Calculated properties

When the gas-phase ion-pair formation e⁻ + SiMe(OEt)3 → SiMe(OEt)2⁺ + OEt⁻ + e⁻ is calculated with ωB97M-V//ωB97X-D3(BJ) (remark: not checked against measurements), the Eth (thermochemical, 0 K) is 9.34 eV.
When the gas-phase dissociative ionization e⁻ + AlH(tBu) → Al(tBu)⁺ + H + 2 e⁻ is calculated with ωB97M-V//ωB97X-D3(BJ) (remark: not checked against measurements), the Eth (thermochemical, 0 K) is 8.79 eV.
We ran B2GP-PLYP-D3(BJ)//ωB97X-D3(BJ) on the reaction CrO2Cl(g) + e⁻ → CrO2⁻(g) + Cl(g) (remark: not checked against measurements; the double hybrid and the other functionals disagree; spin-contaminated) and found that its Eth (thermochemical, 0 K) is -0.11 eV.
When the gas-phase dissociative ionization e⁻ + TaF2(OH) → TaF(OH) + F⁺ + 2 e⁻ is calculated with PBE0-D3(BJ)//ωB97X-D3(BJ) (remark: not checked against measurements; a ground state's spin is unsure), the Eth (thermochemical, 0 K) is 23.80 eV.
When the gas-phase EI fragmentation of SnH2(NH2) giving [SnH2]⁺ (a loose complex of fragments) + NH2 + 2e⁻ is calculated with r²SCAN-D4//ωB97X-D3(BJ) (remark: not checked against measurements), the Eth (thermochemical, 0 K) is 9.96 eV.
We ran ωB97M-V//ωB97X-D3(BJ) on the electron-induced loss of a singly charged oxygen cation from gas-phase COCl2 leaving neutral CCl2 and 2 free electrons (remark: not checked against measurements; unsure, as CCSD(T) disagrees) and found that its Eth (thermochemical, 0 K) is 20.96 eV.
When the gas-phase dissociative electron attachment e⁻ + GeHMe → GeMe + H⁻ is calculated with CCSD(T)//ωB97X-D3(BJ) (remark: not checked against measurements), the Eth (thermochemical, 0 K) is 2.19 eV.
When the gas-phase dissociative electron attachment e⁻ + Sn(tBu)(NMe2) → Sn(tBu)⁻ + NMe2 is calculated with r²SCAN-D4//ωB97X-D3(BJ) (remark: not checked against measurements), the Eth (thermochemical, 0 K) is 1.27 eV.
When the gas-phase electron-impact dissociative ionization Pt(PF3) + e⁻ → PF3⁺ + Pt + 2e⁻ is calculated with B2GP-PLYP-D3(BJ)//ωB97X-D3(BJ) (remark: not checked against measurements; includes a large, rough spin-orbit shift; a ground state's spin is unsure), the Eth (thermochemical, 0 K) is 14.34 eV.
When the gas-phase dissociative ionization e⁻ + Mo(NtBu)2(NH2)2 → Mo(NtBu)2(NH2) + NH2⁺ + 2 e⁻ is calculated with r²SCAN-D4//ωB97X-D3(BJ) (remark: not checked against measurements), the Eth (thermochemical, 0 K) is 14.62 eV.
When the gas-phase dissociative ionization e⁻ + TiCl3(OPh) → TiCl2(OPh)⁺ + Cl + 2 e⁻ is calculated with B2GP-PLYP-D3(BJ)//ωB97X-D3(BJ) (remark: not checked against measurements; a ground state's spin is unsure), the Eth (thermochemical, 0 K) is 11.91 eV.
When the reaction CF3CH2CF3(g) + e⁻ → CF3CH2CF2⁻(g) + F(g) (parent molecule: 1,1,1,3,3,3-hexafluoropropane) is calculated with ωB97M-V//ωB97X-D3(BJ) (remark: not checked against measurements), the Eth (thermochemical, 0 K) is 3.99 eV.
When the gas-phase dissociative electron attachment e⁻ + HiPr-amd → iPr-amd + H⁻ (parent molecule: N,N'-diisopropylacetamidine) is calculated with PBE0-D3(BJ)//ωB97X-D3(BJ) (remark: not checked against measurements), the Eth (thermochemical, 0 K) is 3.36 eV.
When the gas-phase dissociative ionization e⁻ + InMe(NHtBu) → In(NHtBu) + CH3⁺ + 2 e⁻ is calculated with PBE0-D3(BJ)//ωB97X-D3(BJ) (remark: not checked against measurements), the Eth (thermochemical, 0 K) is 10.79 eV.
We ran r²SCAN-D4//ωB97X-D3(BJ) on the gas-phase ion-pair formation e⁻ + VBr2 → VBr⁺ + Br⁻ + e⁻ (remark: not checked against measurements; an electronic state is unsure) and found that its Eth (thermochemical, 0 K) is 8.20 eV.
When the gas-phase dissociative electron attachment e⁻ + LaH(vinyl)2 → LaH(vinyl) + C2H3⁻ is calculated with B2GP-PLYP-D3(BJ)//ωB97X-D3(BJ) (remark: not checked against measurements), the Eth (thermochemical, 0 K) is 2.80 eV.
When the gas-phase dissociative electron attachment e⁻ + IrCl4 → IrCl3⁻ + Cl is calculated with PBE0-D3(BJ)//ωB97X-D3(BJ) (remark: not checked against measurements; a ground state's spin is unsure), the Eth (thermochemical, 0 K) is -0.92 eV.
When the gas-phase dissociative ionization e⁻ + HfF4(NCMe) → HfF3(NCMe) + F⁺ + 2 e⁻ (NCMe: acetonitrile) is calculated with r²SCAN-D4//ωB97X-D3(BJ) (remark: not checked against measurements), the Eth (thermochemical, 0 K) is 23.85 eV.
When the SbH2⁺ + Cl + 2e⁻ channel in electron ionization of gaseous SbH2Cl is calculated with CCSD(T)//ωB97X-D3(BJ) (remark: not checked against measurements), the Eth (thermochemical, 0 K) is 11.77 eV.
When the electron-induced heterolytic dissociation SiH3OO → O2⁻ + SiH3⁺ in the gas phase (parent molecule: silylperoxyl radical) is calculated with CCSD(T)//ωB97X-D3(BJ) (remark: not checked against measurements), the Eth (thermochemical, 0 K) is 9.79 eV.
We ran r²SCAN-D4//ωB97X-D3(BJ) on the gas-phase dissociative ionization e⁻ + ZnH(NH2) → ZnH⁺ + NH2 + 2 e⁻ (remark: not checked against measurements) and found that its Eth (thermochemical, 0 K) is 11.55 eV.
When the polar dissociation of an isolated BH2F molecule to BH2⁺ and F⁻ by electron impact is calculated with ωB97M-V//ωB97X-D3(BJ) (remark: not checked against measurements), the Eth (thermochemical, 0 K) is 12.14 eV.
When the gas-phase ion-pair formation e⁻ + Ir(EtCp)(C2H4)2 → Ir(EtCp)(C2H4)⁻ + C2H4⁺ + e⁻ is calculated with r²SCAN-D4//ωB97X-D3(BJ) (remark: not checked against measurements), the Eth (thermochemical, 0 K) is 11.46 eV.
When the gas-phase dissociative electron attachment e⁻ + Mo(EtCp)2H → Mo(EtCp)2 + H⁻ is calculated with ωB97M-V//ωB97X-D3(BJ) (remark: not checked against measurements), the Eth (thermochemical, 0 K) is 1.88 eV.
We ran ωB97M-V//ωB97X-D3(BJ) on the electron-attachment-induced cleavage of vapor-phase WFCl into neutral WCl and the atomic fluorine anion (remark: not checked against measurements; includes a large, rough spin-orbit shift; a ground state's spin is unsure) and found that its Eth (thermochemical, 0 K) is 2.90 eV.
When the gas-phase ion-pair formation e⁻ + CH2=CMeCOOMe → CH3C(CH2)C(O)OCH2⁺ + H⁻ + e⁻ (parent molecule: methyl methacrylate) is calculated with ωB97M-V//ωB97X-D3(BJ) (remark: not checked against measurements), the Eth (thermochemical, 0 K) is 10.44 eV.
When the gas-phase dissociative ionization e⁻ + SiH2(NEt2) → SiH2⁺ + NEt2 + 2 e⁻ is calculated with B2GP-PLYP-D3(BJ)//ωB97X-D3(BJ) (remark: not checked against measurements), the Eth (thermochemical, 0 K) is 11.92 eV.
We ran CCSD(T)//ωB97X-D3(BJ) on the gas-phase dissociative ionization e⁻ + SiH(OH) → Si(OH) + H⁺ + 2 e⁻ (remark: not checked against measurements) and found that its Eth (thermochemical, 0 K) is 16.75 eV.
We ran PBE0-D3(BJ)//ωB97X-D3(BJ) on the gas-phase dissociative electron attachment e⁻ + GeH3(NMe2) → GeH3 + NMe2⁻ (remark: not checked against measurements) and found that its Eth (thermochemical, 0 K) is 2.47 eV.
When the gas-phase dissociative ionization e⁻ + TaI5 → TaI4⁺ + I + 2 e⁻ is calculated with r²SCAN-D4//ωB97X-D3(BJ) (remark: not checked against measurements), the Eth (thermochemical, 0 K) is 8.53 eV.
When the Mn(CO)3⁺ + Br + 2e⁻ channel in electron ionization of gaseous MnBr(CO)3 is calculated with ωB97M-V//ωB97X-D3(BJ) (remark: not checked against measurements), the Eth (thermochemical, 0 K) is 9.78 eV.
When the polar dissociation of an isolated RuCl2 molecule to RuCl⁺ and Cl⁻ by electron impact is calculated with r²SCAN-D4//ωB97X-D3(BJ) (remark: not checked against measurements), the Eth (thermochemical, 0 K) is 8.70 eV.